1. CaCl2, (111) film, about 8 Å thick, with F for the outermost Cl: HSE06@PBE conduction band minimum below the vacuum level 1.30 eV
2. AlGaSb2(11-20) in R3m, 8.8 Å thick film: PBEsol+D3 conduction band minimum below the vacuum level 3.88 eV